gas-phase dissociative electron attachment e⁻ + PMe2(OtBu) → PMe(OtBu)⁻ + CH3 by CCSD(T)//ωB97X-D3(BJ) (remark: not checked against measurements) => minimum energy thermochemically required for the reaction at 0 K 2.48 eV